Simulation summary

crystal  symmetry  system  method  remark  result
SnAlAgS₄  I-4  keeping the AgAlSnSe₄ lattice  DFT (r2SCAN)  -  static dielectric constant κ 8.8
In₈N₅P₃  P3m1  -  DFT (PBEsol)  -  formation energy from the elements 0.06 eV/atom
SnCdAu₂Te₄  I-42m  -  DFT (r2SCAN)  -  mass density 7.082 g/cm3; mean nearest-neighbour distance 2.759 Å; lattice parameter along the a axis 6.453 Å; c-axis length 12.78 Å; Au-site bond length averaged over the 4 nearest neighbours 2.732 Å
Al₂BaTe₄  P4/nbm  -  r2SCAN+rVV10  doubtful: it includes the strain energy of another functional's geometry  formation energy from the elements -1.06 eV/atom
InSbSeTe₂  C2/m  -  rVV10  -  formation energy from the elements -0.25 eV/atom
VMoB₄  Immm  -  hybrid DFT (HSE06)  -  near-Fermi-level density of states (DOS, window half-width ≈ 0.2 eV) 0.272 states/eV per atom
Y₂PBi  P4/nmm  -  DFT (r2SCAN)  without LO-TO splitting  maximum zone-center phonon frequency (no LO-TO splitting) 335 cm^-1
Ba2SrCaSe4  P2/m  -  DFT (r2SCAN)  -  lattice parameter along the a axis 7.805 Å; b lattice parameter 4.507 Å; c-axis length 7.829 Å; mass density 4.591 g/cm3; mean nearest-neighbour distance 3.136 Å; β angle of the conventional unit cell 109.4 °
AlGa₂Ir₃  P4/mmm  -  hybrid DFT (HSE06)  -  K_0 252 GPa
AuMoNb₂  Fm-3m  -  r2SCAN-L  -  volume 17.5 Å³/atom
NbTa₄VC₆  P3m1  -  HSE12s  -  calculated energy gap 0.00 eV
Zn₃IrSc₄  P4/mmm  -  r2SCAN+SOC  -  volume 17.9 Å³/atom
TiVSi2  Pmc21  -  DFT (r2SCAN)  -  formation energy from the elements -0.59 eV/atom
AgCuHgSnS4  I-4  -  hybrid DFT (HSE06)  -  calculated minimum direct band gap 0.835 eV
NbVW  P4/nmm  -  DFT (r2SCAN)  -  volume 15.7 Å³/atom
AlAg₂Sc₃  P-3m1  -  GAM  doubtful: it includes the strain energy of another functional's geometry  formation energy from the elements -0.15 eV/atom
Pt₂Ti₂Sr  I4/mmm  -  HSE12s  -  near-Fermi-level density of states (DOS, window half-width ≈ 0.2 eV) 0.548 states/eV per atom
KHBr2  I4/mcm  -  LAK  -  calculated minimum direct band gap 5.278 eV
AuKRbAs  Amm2  -  DFT (PBEsol)  -  formation energy from the elements -0.46 eV/atom
InNbSc  I4mm  -  DFT (r2SCAN)  -  mass density 6.715 g/cm3; mean nearest-neighbour distance 2.973 Å; lattice parameter along the a axis 3.425 Å; c-axis length 10.65 Å; Sc-site bond length averaged over the 14 nearest neighbours 3.208 Å
Ba₄H₄IBr₃  I4mm  -  PET-MAD-S 1.6 (machine-learned potential)  -  C44 16.96 GPa; Poisson's ratio (Hill) 0.258; longitudinal wave speed c_L in a polycrystal 3.270 km/s; polycrystalline transverse sound velocity 1.867 km/s; Debye temperature from elastic constants 207.6 K
AgYPbS₂Se  Cmcm  -  DFT (PBEsol)  -  CBM effective mass 0.46 m0
LiNa2SbSeS3  Cm  -  DD-PBE0  -  calculated energy gap 3.26 eV
HfSSe  P3m1  +2% biaxial strain in the (0001) plane, other dimensions held  HSE12s  -  calculated energy gap 1.35 eV